With r2SCAN+SOC, we obtain for monoclinic AlInSi2Sr2Zn4 [C2, monoclinic] a near-Fermi-level density of states (DOS, window half-width ≈ 0.2 eV) of 0.211 states/eV per atom.

Calculations on hexagonal Ca3Mg [P-6m2, hexagonal] with DFT-HSE06 yield a near-Fermi-level density of states (DOS, window half-width ≈ 0.2 eV) of 0.963 states/eV per atom.

Calculations on orthorhombic Pt2Si [Immm, orthorhombic] with DFT-PBEsol yield a near-Fermi-level density of states (DOS, window half-width ≈ 0.2 eV) of 0.361 states/eV per atom, a mean magnitude of the group velocity on the Fermi surface of 7.386 10⁵ m/s, a Drude ħω_p (rms average over x, y and z) of 6.799 eV and a ρ0λ averaged over transport directions of 9.624 10⁻¹⁶ Ω m².

With r2SCAN+D3(BJ), we obtain for tetragonal MgZr3 [I4/mmm, tetragonal] (+1.5% biaxial strain in the (001) plane) (remark: doubtful: the average over energy may be far from the value at the Fermi level itself, and can even change the other way) a near-Fermi-level density of states (DOS, window half-width ≈ 0.2 eV) of 0.768 states/eV per atom.